monoclinic BiSb<sub>3</sub>Se<sub>6</sub>(010) slab (space group P2<sub>1</sub>/m, no. 11), 8.0 Å thick film; DFT (PBEsol); E<sub>vac</sub> − E<sub>CBM</sub> 4.3 eV
trigonal Zn<sub>2</sub>MgO<sub>3</sub>(11-20) slab (space group P-3m1, no. 164), 7.5 Å thick film; optB88-vdW; E<sub>vac</sub> − E<sub>CBM</sub> 4.3 eV